| formula | space group | method | remark | density of electronic states g(E) within roughly 0.2 eV on either side of the Fermi level [states/eV per atom] |
|---|---|---|---|---|
| N3TaW2 | #189 | WC | doubtful | 0.463 |